Computed values

Within PBEsol ΔSCF on r2SCAN+rVV10 geometries, a surface Al atom (bonded to 5 O, and to S of the adsorbate; 2.0 Å below the adsorbate-free surface's top heavy atom) beside intact adsorbed MeSH on amorphous Al₂O₃ surface at a coverage of 7.2 OH per nm² (θ = 0.90 nm⁻²) (remark: its lab check passed, but had no case like this; one small patch, and a learned potential made the glass; the surface is metastable, as it has a lower form; its calibration, in a metal, may not carry over) is found to have a BE(Al 2p3/2) relative to E_vac of the surface prior to adsorption (single-line experimental calibration) of 79.52 eV.